How well do first-principles methods describe antifluorite Cu2Se (Fm-3m)?

Lattice constant a. Calculations give 5.84 Å with PBE. Experiment gives 5.76 Å (fluorite), 5.739 Å (berzelianite), 5.85 Å (berzelianite (cubic)) and 5.749 Å (C1 (fluorite or antifluorite type)).